First-principles data

monoclinic hafnia (space group P21/c), Ni at the Hf position, M_tot = 2 μ_B at q = -2, M_tot = 1 μ_B at q = -3 by DD-r2SCAN (remark: one vibration describes it poorly; from an extrapolated curve; such values missed their lab check) -> dimensionless Huang–Rhys coupling constant S for the defect relaxing in charge state -3 from its charge -2 geometry 72
NbN (space group Fm-3m), in shear on (111) along [11-2], other stresses relaxed by DFT-r2SCAN (remark: in r2SCAN the structure is unstable, or nearly so, even before it's strained) -> separation of the niobium–nitrogen neighbours most extended by the load when sheared to 0% strain 2.206 Å, separation of the niobium–nitrogen neighbours most extended by the load when sheared to 1.4% strain 2.209 Å, separation of the niobium–nitrogen neighbours most extended by the load when sheared to 3.5% strain 2.216 Å, separation of the niobium–nitrogen neighbours most extended by the load when sheared to 7% strain 2.229 Å, separation of the niobium–nitrogen neighbours most extended by the load when sheared to 8.8% strain 2.237 Å, separation of the niobium–nitrogen neighbours most extended by the load when sheared to 9.4% strain 2.240 Å
(111) ISF in fcc Cu0.5Pt0.5 solid solution with random site occupancy, without solute segregation by DFT-r2SCAN (remark: this method missed its lab check) -> areal fault energy 140 mJ/m²
bare Cu(111), reaction HfCl4 → HfCl3* + Cl* at a full inhibitor layer of pyridine (bound by pyridine → C5H4N* + ½ H2; 4.7 per nm²), less one molecule per cell,, 1.48 nm² cell by rev-vdW-DF2//r2SCAN+rVV10 (remark: not checked against measurements; the inhibitors move aside, over an unknown barrier; the top may be a constrained point on the way into the layer) -> apparent activation energy relative to the separated reactants -0.44 eV, inhibitor-induced shift in transition-state energy (inhibited minus uninhibited surface, each at its best site) 0.19 eV
surface reaction Al(C2H5)2(CH3)_ads → Al(C2H5)(CH3)_ads + C2H5_ads on Al3Ta(110), Al termination by optB88-vdW//rev-vdW-DF2 (remark: the same calculation in rev-vdW-DF2 missed its lab check) -> E_a from the adsorbed reactant 0.23 eV, energy of the activated complex relative to the reactant in the gas phase -1.08 eV
fluorinated wurtzite ZnO(10-10), with 11.9 F per nm², surface F atom (bonded to 3 Zn; 1.9 Å below the surface's top heavy atom; one of 4 alike) by r2SCAN ΔSCF on r2SCAN+rVV10 geometries (remark: its lab check passed, but had no case like this; the surface is metastable, as it has a lower form) -> vacuum-referenced F 1s core-level binding energy calibrated against one experimental peak 691.98 eV
[NbO(HPO4)(OH)2(H2O)]⁻ in aqueous solution, distorted octahedral, singlet, ligand bound by 2 phosphoryl O, protonated at phosphoryl O; ligand, in any protonation state: phosphate by B3LYP-D4/C-PCM with no outer waters -> bond length from Nb to the ligand's phosphoryl O 2.146 Å, length of the terminal Nb–oxo bond 1.735 Å, bond distance between niobium and the hydroxyl oxygen 1.947 Å, Nb–O distance to the aqua ligand 2.537 Å
diamond-cubic Ge (space group Fd-3m), Au on Ge's site, net spin 0 μB at charge -1 and 1 μB at charge -2 by DFT-HSE06 (remark: the spin is unsure; such values missed their lab check) -> FWHM at 0 K of the luminescence from hole capture by a centre of charge -2 0.07 eV